{"formula": "Y₆Al₂N", "sg": "Fm3̄m", "case": "(111) face, 21.9 Å film", "xc": "SCAN+rVV10", "WF [eV]": 3.64}